cubic Ca2Si by HSE06 → theoretical lowest direct band-gap energy E_dir 1.101 eV [experiment: Ca2Si (Pnma): band gap 0.9 eV (298 K)]
tetragonal Ca2H2BrI (space group P4mm, tetragonal) by PBEsol+D3(BJ) (remark: doubtful: it relaxed to a cell whose proportions differ from the given one's by over 8%) → theoretical lowest direct band-gap energy E_dir 3.200 eV
monoclinic Ag2InGaSe2Te2 (space group C2, monoclinic) by r²SCAN+D3(BJ)-ATM → theoretical lowest direct band-gap energy E_dir 0.673 eV
orthorhombic BiN2F5 (space group Immm, orthorhombic), at the lattice parameters of SbN2F5 by DSH+SOC → theoretical lowest direct band-gap energy E_dir 8.503 eV